Compound, Symmetry, System, Method, Remark, Result
C4H20B4Br2N2O6, P-1, at 3 GPa, rVV10, doubtful, hole mass (harmonic mean over directions) 3.777 m_e
Au2LiSb, P4/mmm, -, LDA, doubtful: it relaxed to a cell whose proportions differ from the given one's by over 8%, energy of formation -0.23 eV/atom
α-PbO2-type magnesium dihydride, -, -, r²SCAN, -, hole mass (harmonic mean over directions) 1.166 m_e
cubic Al1 Lu1 Pt2, Fm-3m, -, r²SCAN, -, density 14.34 g/cm³; mean distance to the nearest neighbour 2.813 Å; lattice constant a 6.497 Å; mean distance from the Lu site to its 8 nearest neighbours 2.813 Å
He, P63/mmc, at 1.5 GPa, rSCAN, -, computed band gap 19.23 eV
Co3IrNi2, P2/m, -, optB88-vdW+SOC, -, "density of states within about 0.2 eV of the Fermi level 1.269 states/eV per atom; largest spin moment on one atom 1.611 μB; largest orbital moment on one atom, in size 0.087 μB"
orthorhombic As1 Mg2 N3, Cmc2_1, -, DD-r2SCANH, -, computed smallest direct gap 5.050 eV
monoclinic Au6 Bi1 In2, C2/m, -, GGA-PBEsol, -, volume 19.5 Å³/atom